{"formula": "(11-20) Na2ThP2 surface", "sg": "P-3m1, #164", "case": "10.9 Å thick film", "xc": "r2SCAN-L", "ionization potential (IP) [eV]": 3.7}
{"formula": "In5Al2PAs6", "sg": "Imm2", "case": "neutral As interstitial, 28-atom cell", "xc": "HSE12", "calculated energy gap between occupied and unoccupied states [eV]": 0.000, "max. atomic spin moment ms [Bohr magnetons]": 0.255}
{"formula": "NbSiSb", "sg": "P4/nmm", "case": "(101) surface, 13.3 Å film", "xc": "HSE06", "calculated energy band gap [eV]": 0.0}
{"formula": "Ba2Bi", "sg": "I4/mmm, #139", "case": "Sn_Bi defect, 1-in-10 replacement", "xc": "r2SCAN", "lattice constant a [Å]": 5.337, "c [Å]": 19.21, "mean distance between the dopant and its 9 nearest neighbours [Å]": 3.705, "volume change per atom [%]": 0.281}
{"formula": "(0001) Ni surface", "sg": "R-3m, #166", "case": "12.0 Å thick film", "xc": "r2SCAN", "E_surf [J/m²]": 2.0, "lab value": "Ni (Fm-3m): mean surface energy = 1.81 J/m² (solid at melting point)"}
{"formula": "PdCuZnAl", "sg": "P4mm, #99", "case": "Ga_Zn defect, 1-in-8 replacement", "xc": "r2SCAN", "substitutional energy [eV]": 0.1}
{"formula": "AuAg12Sn6", "sg": "R-3, #148", "case": "Ag_i[0] defect, 38 atoms per supercell, pure elements as reference", "xc": "r2SCAN+rVV10", "remark": "doubtful: it includes the strain energy of another functional's geometry", "E_form [eV]": -0.3}
{"formula": "Cd5HgSe3Te3", "sg": "P3m1, #156", "case": "P_Se defect (site 1 of 3), 1-in-9 replacement", "xc": "MS-PBEl", "remark": "doubtful: it includes the strain energy of another functional's geometry", "substitutional energy [eV]": 1.9}
{"formula": "(1 0 0) Fe5Co3 surface", "sg": "I4/mmm, #139", "case": "5.9 Å thick film", "xc": "r2SCAN", "mean NN distance [Å]": 2.422, "film thickness (nucleus to nucleus) [Å]": 4.243, "shortest interatomic contact [Å]": 2.392}
{"formula": "Fe2P2O7", "case": "(010) surface slab, thickness ≈ 12 Å, Sn substituted for the outermost Fe", "xc": "HISS", "calculated energy band gap [eV]": 4.8}
{"formula": "Mg2Hg4S2Te3Se", "sg": "P1", "xc": "HSE06", "θD from elastic constants [K]": 171.3}
{"formula": "V10Ge7", "sg": "P-31m", "xc": "LDA", "electronic density of states near the Fermi level (within about 0.4 eV) [states/eV per atom]": 0.816}
{"formula": "FrLuS2", "sg": "P63/mmc", "case": "(11-20) surface, 6.0 Å film", "xc": "r2SCAN", "EA [eV]": 1.7}
{"formula": "(11-20) CaGeO3 surface", "sg": "R-3, #148", "case": "5.2 Å thick film", "xc": "r2SCAN", "calculated energy band gap [eV]": 3.7}
{"formula": "(0 1 0) Sc6IrAg5 surface", "sg": "Cmmm, #65", "case": "14.3 Å thick film", "xc": "HSE06", "electron work function [eV]": 3.7}
{"formula": "TiV3C2AsP", "sg": "Cm, #8", "xc": "HSE06", "remark": "doubtful: it includes the strain energy of another functional's geometry", "ΔEf [eV per atom]": -0.9}
{"formula": "HgHI", "sg": "P1, #1", "case": "2D form, 1-layer-thick film", "xc": "HSE06+D3", "EA [eV]": 4.1}
{"formula": "Y4AsP2", "sg": "P21/m, #11", "case": "v_P[0] defect, 28-atom supercell", "xc": "r2SCAN-L", "electronic density of states near the Fermi level (within about 0.4 eV) [states/eV per atom]": 0.666}
{"formula": "TiMnPtAl", "sg": "F-43m", "case": "(110) surface, 8.5 Å film", "xc": "LDA", "max. atomic spin moment ms [Bohr magnetons]": 3.886}
{"formula": "ScBi4SbTe9", "sg": "Cm", "case": "sheet, 1 layer", "xc": "r2SCAN+D3(BJ)", "ΔEf [eV per atom]": -0.4}
{"formula": "(11-20) Ga3AlAs3Sb surface", "sg": "R3m, #160", "case": "6.1 Å thick film", "xc": "HSE06", "mean NN distance [Å]": 2.470, "film thickness (nucleus to nucleus) [Å]": 4.946, "shortest interatomic contact [Å]": 2.424}
{"formula": "Cd2GeAs4", "sg": "Pnma", "case": "Sb substituting for Cd, 1 in 8", "xc": "optB88-vdW", "calculated energy gap between occupied and unoccupied states [eV]": 0.000}
{"formula": "(1 0 1) V8W surface", "sg": "I4/mmm, #139", "case": "11.3 Å thick film", "xc": "MACE-MPA-0 (machine-learned potential)", "E_surf [J/m²]": 2.8}
{"formula": "Zn2SiGeP4", "sg": "I-4, #82", "case": "Zn_Ge[0] defect, 40 atoms per supercell, pure elements as reference", "xc": "r2SCAN+rVV10+SOC", "remark": "doubtful: it includes the strain energy of another functional's geometry", "E_form [eV]": 1.4}